DFT results

r²SCAN on HSE06 geometries run on BN in F4̄3m, boron on the nitrogen site, charge +1, spin 1/2, about Cs symmetry, nucleus: B with 3 B at 1.60 to 1.73 Å, part of the defect and with the most spin (remark: the ground state is unsure; the sign means little, as η is near 1) finished: nuclear quadrupole coupling constant of ¹¹B = -5.61 MHz